{"formula": "O_i defect in amorphous In-Ga-Zn oxide, cation ratio In:Ga:Zn = 1:2:1", "case": "at a site where it rests at charge 0 as a peroxide ion, with O bonded to Ga at 1.91 Å, Zn at 1.94 Å, and O bonded to Ga at 1.87 Å", "xc": "DFT-HSE06", "remark": "a learned potential made the glass; not checked against measurements, and a related check on crystals missed; a single hole may be bound too weakly; one site in one model; includes a lasting rearrangement of the glass", "effective correlation energy U [eV]": -0.61}
{"formula": "4-atom Zn nanocluster on the CH3-capped Si(111) surface, one CH3 per top Si atom", "case": "most stable 3D or vertical isomer", "xc": "r2SCAN+rVV10", "min. d(Zn–Zn), intracluster [Å]": 2.59, "distance to the nearest surface H atom [Å]": 3.16, "cluster net charge from Bader analysis [e]": 0.05, "cluster net spin magnetic moment from Hirshfeld analysis [μ_B]": 0.0, "E_adh (vs. isolated cluster at its as-adsorbed geometry, positive if bound) [eV]": 0.32}